SnGeSb4Se8 in Cm, +1.5% equibiaxial strain in (010)
functional: PET-OMat-S (machine-learned potential)
E(ε) − E(0): 1.763 meV per atom
average of the two in-plane principal stresses (tension taken as positive): 0.145 GPa

Si6GeSn5 in Cm, strained +4.5% in shear between [010] and [001]
functional: PBE+D3(BJ)
E(ε) − E(0): 3.567 meV per atom
shear stress τ: 0.910 GPa

CaMgF4 in P4/mmm, -2% biaxial strain in the (100) plane
functional: DFT-PBE
E(ε) − E(0): 5.351 meV per atom
average of the two in-plane principal stresses (tension taken as positive): -3.243 GPa

Pb2SeSO6 in Pm, +2% biaxial strain parallel to (010), zero out-of-plane strain
functional: DFT-PBEsol
E(ε) − E(0): 4.115 meV per atom
average of the two in-plane principal stresses (tension taken as positive): 2.138 GPa

ordered Al0.75In0.25N in I4/mmm, +2.4% axial strain in the [001] direction
functional: SevenNet-l3i5 (machine-learned potential)
E(ε) − E(0): 3.880 meV per atom
σ_uniaxial (tensile > 0): 5.127 GPa

MnFeCo in P3m1, under uniaxial strain of +2.4% in the [11-20] direction, other dimensions fixed
functional: MEAM (force field)
E(ε) − E(0): 5.165 meV per atom
σ_uniaxial (tensile > 0): 5.687 GPa

ordered W0.5Mo0.5O3 in Pm, +1.2% equibiaxial strain in (001)
functional: rev-vdW-DF2
E(ε) − E(0): 3.135 meV per atom
average of the two in-plane principal stresses (tension taken as positive): 3.367 GPa

CdSnO3 in R32, -1.6% biaxial strain in the (11-20) plane
functional: DFT-PBEsol
E(ε) − E(0): 4.430 meV per atom
average of the two in-plane principal stresses (tension taken as positive): -3.268 GPa

CuZr in Pm-3m, +2% equibiaxial strain in (111)
functional: PET-MAD-S 1.6 (machine-learned potential)
E(ε) − E(0): 6.106 meV per atom
average of the two in-plane principal stresses (tension taken as positive): 2.886 GPa

Ni8GeSi7 in Cm, +1.6% biaxial strain in the (001) plane, other dimensions held
functional: GFN1-xTB (tight binding)
remark: doubtful: it relaxed to a cell whose proportions differ from the given one's by over 8%
E(ε) − E(0): 4.185 meV per atom
average of the two in-plane principal stresses (tension taken as positive): 2.457 GPa

Sn3S2Se in P-3m1, strained +1.8% in shear between [0001] and [1-100]
functional: MACE-MPA-0 (machine-learned potential)
E(ε) − E(0): 0.882 meV per atom
shear stress τ: 0.606 GPa

ordered Hf0.5Ti0.5Si in P21/m, under uniaxial strain of +2% in the [010] direction, other dimensions fixed
functional: PET-OMat-S (machine-learned potential)
E(ε) − E(0): 4.756 meV per atom
σ_uniaxial (tensile > 0): 4.548 GPa

V2GaO4 in Fd-3m, -1% equibiaxial strain in (110)
functional: PET-MAD-S 1.6 (machine-learned potential)
E(ε) − E(0): 1.712 meV per atom
average of the two in-plane principal stresses (tension taken as positive): -2.689 GPa

HfZrGe4Si2O16 in C2/m, -0.75% equibiaxial strain in (001)
functional: DFT-PBEsol
E(ε) − E(0): 1.358 meV per atom
average of the two in-plane principal stresses (tension taken as positive): -2.740 GPa

YScAl2O6 in P-3m1, +2.4% equibiaxial strain in (10-10)
functional: DFT-r2SCAN
E(ε) − E(0): 11.79 meV per atom
average of the two in-plane principal stresses (tension taken as positive): 7.255 GPa

cubic SrTiO3, -0.5% axial strain in the [001] direction
functional: LAK
E(ε) − E(0): 0.379 meV per atom
σ_uniaxial (tensile > 0): -1.489 GPa

AuAg2Bi2 in Cmce, +1.2% equibiaxial strain in (100)
functional: DFT-r2SCAN
E(ε) − E(0): 1.628 meV per atom
average of the two in-plane principal stresses (tension taken as positive): 0.932 GPa

GeSc2SeTe3 in Imm2, -2.4% equibiaxial strain in (001)
functional: SevenNet-l3i5 (machine-learned potential)
E(ε) − E(0): 12.10 meV per atom
average of the two in-plane principal stresses (tension taken as positive): -2.861 GPa

SiC in R-3m, +1.6% axial strain in the [11-20] direction
functional: DFT-PBE
E(ε) − E(0): 3.732 meV per atom
σ_uniaxial (tensile > 0): 6.661 GPa

Ge2Sn in P3m1, -2.25% equibiaxial strain in (0001)
functional: PET-MAD-S 1.6 (machine-learned potential)
E(ε) − E(0): 9.219 meV per atom
average of the two in-plane principal stresses (tension taken as positive): -2.487 GPa

ordered Al0.5In0.5N in R-3m, under uniaxial strain of +2.25% in the [0001] direction, other dimensions fixed
functional: DFT-PBE
E(ε) − E(0): 7.317 meV per atom
σ_uniaxial (tensile > 0): 9.490 GPa

EuGeN2 in P3m1, -1.2% axial strain in the [1-100] direction
functional: MACE-MPA-0 (machine-learned potential)
remark: doubtful: it relaxed to a cell whose proportions differ from the given one's by over 8%
E(ε) − E(0): 0.671 meV per atom
σ_uniaxial (tensile > 0): -1.163 GPa

W2AuAl5 in P4/mmm, +1.5% equibiaxial strain in (001)
functional: DFT-PBE
E(ε) − E(0): 7.308 meV per atom
average of the two in-plane principal stresses (tension taken as positive): 4.890 GPa

LiInSn2O6 in Pmm2, -1.5% biaxial strain parallel to (001), zero out-of-plane strain
functional: MACE-MPA-0+D3(BJ) (machine-learned potential)
E(ε) − E(0): 5.283 meV per atom
average of the two in-plane principal stresses (tension taken as positive): -4.210 GPa

TaNbW5Mo in R3m, -1.6% biaxial strain in the (0001) plane
functional: SevenNet-l3i5 (machine-learned potential)
E(ε) − E(0): 9.284 meV per atom
average of the two in-plane principal stresses (tension taken as positive): -5.748 GPa

LaYAl2O6 in I-42m, +3% biaxial strain in the (001) plane, other dimensions held
functional: SevenNet-0 (machine-learned potential)
E(ε) − E(0): 22.15 meV per atom
average of the two in-plane principal stresses (tension taken as positive): 10.25 GPa

Sn3GeSi2N8 in Pm, +2% axial strain in the [001] direction
functional: SevenNet-0 (machine-learned potential)
E(ε) − E(0): 2.124 meV per atom
σ_uniaxial (tensile > 0): 2.491 GPa

monoclinic AlNbO4 in C2/m, +2.4% uniaxial strain along [100]
functional: LAK
E(ε) − E(0): 4.395 meV per atom
σ_uniaxial (tensile > 0): 5.064 GPa

PbSnSSe in Pmm2, strained +2.4% in shear between [100] and [010]
functional: DFT-PBEsol
remark: doubtful
E(ε) − E(0): 0.563 meV per atom
shear stress τ: 0.324 GPa

zinc-blende BP in F-43m, -1.5% uniaxial strain along [111], other dimensions held
functional: GFN1-xTB (tight binding)
E(ε) − E(0): 3.213 meV per atom
σ_uniaxial (tensile > 0): -5.832 GPa

ScTaCl8 in P2, -1% equibiaxial strain in (001)
functional: optB88-vdW
E(ε) − E(0): 0.738 meV per atom
average of the two in-plane principal stresses (tension taken as positive): -0.470 GPa

Cd5S3Se2 in R3m, -0.75% uniaxial strain along [0001]
functional: PET-MAD-S 1.6 (machine-learned potential)
E(ε) − E(0): 0.270 meV per atom
σ_uniaxial (tensile > 0): -0.433 GPa